{"formula": "HfSSe monolayer (S-Hf-Se from the bottom) on SnS2, the upper layer displaced by 7/12 of the long diagonal of the cell relative to AbC CbA stacking", "case": "sites lettered from the bottom, anions in capitals, strained to a common lattice, AbC AcB is at 1/3", "xc": "r²SCAN+rVV10", "remark": "not checked against measurements", "energy relative to AbC AcB stacking [meV per unit cell]": -1.08, "interlayer spacing between the facing atomic planes [Å]": 3.112, "electrostatic potential step (vacuum above minus below) [mV]": -41.4}
{"formula": "antiparallel bilayer of CdI2-type ZnCl2 on HfS2 midway between AbC AcB and AbC BaC stacking", "case": "sites lettered from the bottom, anions in capitals, strained to a common lattice", "xc": "rev-vdW-DF2", "remark": "not checked against measurements", "energy relative to AbC AcB stacking [meV per unit cell]": 14.77, "interlayer spacing between the facing atomic planes [Å]": 3.141, "electrostatic potential step (vacuum above minus below) [mV]": 77.0}